Calculations on Sc5SiTe5 (C2/m) with MACE-MPA-0 (machine-learned potential) yield a bulk modulus of 50 GPa. With r2SCAN, we obtain for the (100) surface of CaRh2Al2 (P4/mbm) (3.7 Å film) an average distance from each atom to its closest neighbor of 2.490 Å, a slab thickness between the outermost nuclei of 2.116 Å and a shortest interatomic distance of 2.461 Å. With PBEsol, we obtain for Mn(Sn)[0] (8-fold site) in Mn2Pd7Sn3 (I4/mmm, tetragonal) (24-atom simulation cell) (remark: doubtful: it relaxed to a cell whose proportions differ from the given one's by over 8%) a DOS near EF (about ±0.4 eV) of 0.495 states/eV per atom, a spin polarization near the Fermi level of -16.38 %, a M_tot per cell of 21.23 Bohr magnetons and a maximum spin magnetic moment on a single atom of 4.042 Bohr magnetons. With r2SCAN, we obtain for RuRhPtAl3 (Amm2, orthorhombic) a DOS near EF (about ±0.4 eV) of 0.213 states/eV per atom. Calculations on Na(In) in InN (F-43m, cubic) (1 of 16 replaced) with r2SCAN yield a M_tot per cell of 2.065 Bohr magnetons and a maximum spin magnetic moment on a single atom of 0.351 Bohr magnetons. With HSE06, we obtain for a neutral Bi vacancy in Cu3BiS4 (I-42m) (32-atom cell, from the pure elements) (remark: doubtful: it includes the strain energy of another functional's geometry) an E_f of 3.83 eV. Calculations on HfNb2Si2 (P4/mbm, tetragonal) with PBEsol (remark: without LO-TO splitting) yield a highest phonon wavenumber at q = 0 (without LO–TO splitting) of 466 cm-1. With PBEsol, we obtain for CoV (P63/mmc, hexagonal) a calculated band gap Eg of 0.00 eV.